{"compound": "interstitial O in amorphous InGaZnO4 (cooled at 3 K/ps)", "system": "at a site where it rests at charge 0 as a peroxide ion, with O bonded to Zn at 2.08 Å, Ga at 2.20 Å, Zn at 2.21 Å, and O bonded to Ga at 1.93 Å, In at 2.20 Å", "method": "HSE06", "remark": "a learned potential made the glass; not checked against measurements, and a related check on crystals missed; the RPA puts such levels lower in energy; one site in one model; includes a lasting rearrangement of the glass", "(0/2-) CTL below the CBM [eV]": 1.06}